Simulation summary

DFT-PBEsol predicts that the (100) surface plane of tetragonal CoCu (P4/nmm, No. 129) (3.6 Å thick film) has a D(E) averaged from about 0.2 eV below to about 0.2 eV above E_F of 0.934 states/eV per atom, a degree of spin polarisation around E_F of -61.60 % and a maximum site-projected spin moment of 1.766 μ_B.
DFT-r2SCAN predicts that the (100) surface of Ti2Co2Al (P4/mbm) (13.5 Å film) has a D(E) averaged from about 0.2 eV below to about 0.2 eV above E_F of 0.592 states/eV per atom.
DFT-HSE06 gives the (101̄0) surface plane of rhombohedral Sc₄Rh₂AuCu (R3̄m, No. 166) (6.6 Å thick film) a D(E) averaged from about 0.2 eV below to about 0.2 eV above E_F of 0.532 states/eV per atom.
DFT-r2SCAN predicts that the (100) surface plane of tetragonal Cu₅Zn₂Al (I4/mmm, No. 139) (7.4 Å thick film) (remark: doubtful) has a D(E) averaged from about 0.2 eV below to about 0.2 eV above E_F of 0.364 states/eV per atom.
EV93 predicts that monoclinic LaPdAuSn₂ (P2₁/m, No. 11) has a D(E) averaged from about 0.2 eV below to about 0.2 eV above E_F of 0.433 states/eV per atom.
DFT-HSE06 gives the (101̄0) surface plane of hexagonal Zr₆SnBi₂ (P6̄2m, No. 189) (13.3 Å thick film) a D(E) averaged from about 0.2 eV below to about 0.2 eV above E_F of 0.642 states/eV per atom.
DFT-r2SCAN gives a (111) film of Hf₃Si (about 7 Å thick, with titanium in place of the outermost hafnium) a D(E) averaged from about 0.2 eV below to about 0.2 eV above E_F of 0.834 states/eV per atom, a degree of spin polarisation around E_F of -2.91 % and a maximum site-projected spin moment of 1.205 μ_B.
DFT-PBEsol gives the (001) surface plane of orthorhombic Ru₅PdGa₆ (Immm, No. 71) (19.1 Å thick film) a D(E) averaged from about 0.2 eV below to about 0.2 eV above E_F of 0.787 states/eV per atom.
MS0 gives the (100) surface of Ca3Pd2Au7 (C2/m) (4.5 Å film) (remark: doubtful) a D(E) averaged from about 0.2 eV below to about 0.2 eV above E_F of 0.435 states/eV per atom.
rev-vdW-DF2 gives a sheet of trigonal SbSe₂ (P3̄m1, No. 164) (5 ML) a D(E) averaged from about 0.2 eV below to about 0.2 eV above E_F of 0.596 states/eV per atom.
DFT-r2SCAN gives the (101̄0) surface plane of hexagonal CrRh₂ (P6₃/mmc, No. 194) (9.2 Å thick film) (remark: doubtful) a D(E) averaged from about 0.2 eV below to about 0.2 eV above E_F of 1.037 states/eV per atom, a degree of spin polarisation around E_F of 1.54 % and a maximum site-projected spin moment of 3.178 μ_B.
vdW-DF-cx gives the (110) surface plane of tetragonal Co₂NiCu₂ (I4mm, No. 107) (3.5 Å thick film) a D(E) averaged from about 0.2 eV below to about 0.2 eV above E_F of 1.083 states/eV per atom, a degree of spin polarisation around E_F of -62.75 % and a maximum site-projected spin moment of 1.774 μ_B.
DFT-r2SCAN gives the (110) surface plane of cubic NbCo₂Ga (Fm3̄m, No. 225) (8.3 Å thick film) a D(E) averaged from about 0.2 eV below to about 0.2 eV above E_F of 0.570 states/eV per atom, a degree of spin polarisation around E_F of 1.04 % and a maximum site-projected spin moment of 1.210 μ_B.
DFT-r2SCAN predicts that the (110) surface plane of tetragonal Mg₄ZnSn₃ (P4/mmm, No. 123) (9.1 Å thick film) (remark: doubtful) has a D(E) averaged from about 0.2 eV below to about 0.2 eV above E_F of 0.246 states/eV per atom.
optB88-vdW predicts that the (100) surface of Hf2Nb3C2N3 (C2/m) (13.8 Å film) has a D(E) averaged from about 0.2 eV below to about 0.2 eV above E_F of 0.491 states/eV per atom.
DFT-r2SCAN gives the (110) surface of BaAu2 (I41/amd) (6.3 Å film) a D(E) averaged from about 0.2 eV below to about 0.2 eV above E_F of 0.165 states/eV per atom.